Computed values

When a neutral bismuth monovacancy in tetragonal BiPd5Se (space group #123) (28-atom cell, from the pure elements) is calculated with HSE06 (remark: doubtful: it includes the strain energy of another functional's geometry), the defect formation energy is 2.39 eV. When a neutral chromium-on-iron antisite defect in cubic RhFe4Cr (space group #216) (24-atom cell, from the pure elements) is calculated with mBEEF (remark: doubtful: it includes the strain energy of another functional's geometry), the defect formation energy is -0.50 eV. When a neutral Ir vacancy (next to 2 Ir and 10 Ni) in Ir3Ni5 (space group Cmmm) (32-atom cell, Ni-rich) is calculated with vdW-DF-C09 (remark: doubtful: it includes the strain energy of another functional's geometry), the defect formation energy is 2.03 eV. When a neutral zinc monovacancy in cubic InZnPd2 (space group #225) (32-atom cell, from the pure elements) is calculated with MS-PBEl (remark: doubtful: it includes the strain energy of another functional's geometry), the defect formation energy is 1.36 eV. When a neutral cobalt-on-aluminum antisite defect in hexagonal Al3CuCoRhHf3 (space group #174) (27-atom cell, from the pure elements) is calculated with PBEsol, the defect formation energy is 1.24 eV. We ran MACE-MPA-0 (machine-learned potential) on a neutral zinc self-interstitial in tetragonal Zn2ScLa (space group #123) (32-atom cell, from the pure elements) and found that its defect formation energy is 1.49 eV. We ran PBEsol on a neutral hafnium monovacancy (15-fold site) in orthorhombic Al3Hf4 (space group #65) (28-atom cell, Al-rich) and found that its defect formation energy is 3.31 eV. When a neutral arsenic monovacancy (site 1 of 4) in trigonal Ga3PAs2 (space group #156) (36-atom cell, from the pure elements) is calculated with LDA (remark: doubtful: it includes the strain energy of another functional's geometry), the defect formation energy is 3.33 eV. When a neutral arsenic monovacancy in monoclinic Bi3AsS3 (space group #11) (28-atom cell, from the pure elements) is calculated with HSE06 (remark: doubtful: it includes the strain energy of another functional's geometry), the defect formation energy is 1.50 eV. We ran HSE06 on a neutral palladium-on-scandium antisite defect (12-fold site) in tetragonal AuPd2Sc5 (space group #140) (32-atom cell, from the pure elements) (remark: doubtful: it includes the strain energy of another functional's geometry) and found that its defect formation energy is -0.56 eV. We ran r2SCAN+rVV10 on a neutral sulfur monovacancy (site 2 of 3) in monoclinic Cd5PbS3Te3 (space group #8) (36-atom cell, from the pure elements) and found that its defect formation energy is 3.35 eV. When a neutral sulfur monovacancy (site 1 of 3) in a sheet of Bi5SbS3Te6 (30-atom cell, from the pure elements) is calculated with r2SCAN+D3(BJ)-ATM (remark: doubtful: it includes the strain energy of another functional's geometry), the defect formation energy is 1.68 eV. When a neutral carbon monovacancy (site 3 of 5) in monoclinic ordered Sn0.2Si0.8C (space group #8) (30-atom cell, from the pure elements) is calculated with PBEsol, the defect formation energy is 1.57 eV. When a neutral P vacancy in Nb4GaC2P (space group P-6m2) (32-atom cell, from the pure elements) is calculated with HSE06 (remark: doubtful: it includes the strain energy of another functional's geometry), the defect formation energy is 3.02 eV. We ran HSE06 on a neutral silver-on-gold antisite defect (site 2 of 2) in orthorhombic AgAu2 (space group #62) (24-atom cell, Au-rich) (remark: doubtful: it includes the strain energy of another functional's geometry) and found that its defect formation energy is 0.11 eV. We ran HSE06 on a neutral arsenic-on-palladium antisite defect (12-fold site) in tetragonal Pd5ZrAs (space group #123) (28-atom cell, from the pure elements) (remark: doubtful: it includes the strain energy of another functional's geometry) and found that its defect formation energy is 1.63 eV.